Computed values

| Crystal | System | Method | Remark | Reaction threshold energy from thermochemistry at 0 K [eV] |
|---|---|---|---|---|
| H⁻ formation from gaseous MnH(CO)4 by electron-induced ion-pair dissociation, leaving Mn(CO)4⁺ | - | CCSD(T)//ωB97X-D3(BJ) | not checked against measurements; some of this molecule's thresholds have a large triples correction; a ground state's spin is unsure | 9.39 |
| the gas-phase ion-pair formation e⁻ + Fe(CO)4(NCMe) → Fe(CO)3(NCMe)⁻ (rearranged) + CO⁺ + e⁻ | NCMe: acetonitrile | B2GP-PLYP-D3(BJ)//ωB97X-D3(BJ) | not checked against measurements; the double hybrid and the other functionals disagree; spin-contaminated | 15.74 |
| gas-phase dissociative ionization e⁻ + Mn(EtCp)(OH) → Mn(EtCp)⁺ + OH + 2 e⁻ | - | ωB97M-V//ωB97X-D3(BJ) | not checked against measurements | 10.71 |
| the gas-phase ion-pair formation e⁻ + Sb(SiMe3)Cl2 → SbCl2⁻ + SiMe3⁺ + e⁻ | - | PBE0-D3(BJ)//ωB97X-D3(BJ) | not checked against measurements; a ground state's spin is unsure | 6.97 |